DFT results

According to r2SCAN+rVV10, trigonal SiTe2 (0001) deposited on orthorhombic AlInN2 (100) [wurtzite (11-20)] (remark: this method failed a lab check: work of separation) has a work of separation of 0.504 J m⁻².
At the r2SCAN+rVV10 level, tetragonal BiOCl (001) deposited on orthorhombic PtF4 (010) shows a work of separation of 0.218 J m⁻², a shortest distance across the interface of 2.86 Å and an interfacial dipole energy of -1.40 eV.
According to r2SCAN+rVV10, TaN (10-11) [P-62m] deposited on tetragonal TiGa3 (112) has a work of separation of 2.86 J m⁻², a shortest distance across the interface of 1.98 Å and an interfacial contact potential of -0.0322 eV.
According to r2SCAN+rVV10, hexagonal WSe2 (0001) deposited on orthorhombic perovskite BaTiO3 (100) has a work of separation of 0.508 J m⁻², a shortest distance across the interface of 2.94 Å and an interfacial dipole energy of -0.372 eV.
At the r2SCAN+rVV10 level, hexagonal YB2 (10-11) deposited on hexagonal Mg (0001) shows a work of separation of 1.44 J m⁻², a shortest distance across the interface of 2.52 Å and an interfacial contact potential of -0.589 eV.
According to r2SCAN+rVV10, P21/m HfS3(001) on P21/c TaON(100) has a work of separation of 0.301 J m⁻², a shortest distance across the interface of 2.97 Å and an interfacial dipole energy of -0.408 eV.
At the r2SCAN+rVV10 level, I-4 BAsO4(100) on P-4m2 InGaP2(112) [zincblende (110)] shows a work of separation of 0.559 J m⁻², a shortest distance across the interface of 1.57 Å and an interfacial dipole energy of 0.626 eV.
According to r2SCAN+rVV10, cubic MgPd (111) deposited on trigonal InSiTe3 (0001) (remark: this method failed a lab check: work of separation) has a work of separation of 1.29 J m⁻².
At the r2SCAN+rVV10 level, hexagonal Nb2GaC (0001) deposited on MgCu2-type NdPt2 (111) shows a work of separation of 3.63 J m⁻², a shortest distance across the interface of 2.74 Å and an interfacial contact potential of 0.747 eV.
At the r2SCAN+rVV10 level, orthorhombic BiTi8O7 (010) deposited on hexagonal WC (10-11) shows a work of separation of 3.77 J m⁻², a shortest distance across the interface of 2.23 Å and an interfacial contact potential of -1.11 eV.
According to r2SCAN+rVV10, H-phase Ti2AlN (0001) deposited on cubic ScSe (100) has a work of separation of 2.48 J m⁻², a shortest distance across the interface of 2.51 Å and an interfacial contact potential of 1.84 eV.
According to r2SCAN+rVV10, Ibam Ba2ZnAs2(110) on I-42d CuGaSe2(101) has a work of separation of 0.759 J m⁻², a shortest distance across the interface of 2.31 Å and an interfacial dipole energy of -1.80 eV.
At the r2SCAN+rVV10 level, Cmcm AgCuS(110) on I-42d CuInSe2(110), fit 2 shows a work of separation of 0.435 J m⁻², a shortest distance across the interface of 2.45 Å and an interfacial dipole energy of 0.388 eV.
At the r2SCAN+rVV10 level, Pnma SrRuO3(101) on R-3m Ba2NF(10-14) (remark: this method failed a lab check: work of separation) shows a work of separation of 3.56 J m⁻².
According to r2SCAN+rVV10, tetragonal TiAl3 (001) deposited on cubic GeTe (100) (remark: this method failed a lab check: work of separation) has a work of separation of 2.07 J m⁻².
At the r2SCAN+rVV10 level, cubic SiGe (110) deposited on orthorhombic Ag2SO4 (011) shows a work of separation of 1.46 J m⁻², a shortest distance across the interface of 1.75 Å and an interfacial dipole energy of 1.09 eV.